{"compound": "α-cristobalite SiO2(101) with 4.9 single silanols per nm²", "system": "band of the bend of OH bonded to Si (mixed with the Si-O stretch of OH bonded to Si; motion of the slab's own bonds; the 4th highest in wavenumber of 6 such; one mode per cell) at the reacting site before the step Si-O-H* + HfCl4 → Si-O-HfCl3* + HCl (earlier: SiCl4 binds at O-H and loses Cl as HCl, then H2O replaces the grafted group's Cl with OH, releasing HCl (three times)), 1.6 nm² cell", "method": "DFT (PBEsol)", "remark": "such values missed their lab check in r2SCAN+rVV10", "harmonic wavenumber [cm-1]": 1014}